Computed values

crystal  symmetry  system  theory  calculated VBM–CBM gap [eV]  measured
Ag3 F1 S1  R3  -  HSE06  1.51  -
HgZn4Te5  R3m  at 1.5 GPa  DD-r²SCANH+SOC  1.26  -
Cu1 Ni1 Si2 Zr1  I-4m2  +2.4% uniaxial strain along [100], other dimensions held  HSE06  0.00  -
Zn5HgO6  C2/m  -  sX-LDA  1.28  -
As1 B1 Si2  I-42d  +0.75% biaxial strain in the (001) plane  r²SCAN  0.27  -
N1 Nb2  P6_3/mmc  -  TM  0.00  N1 Nb2 (phase not stated): band gap = 0 eV (a metal, no gap)
Mg2ZnC3N6  C2/m  at 8 GPa  HSE06  4.38  -
Fr1 Nb1 S4 Tl2  I-42m  -1.6% uniaxial strain along [110]  rev-vdW-DF2  2.50  -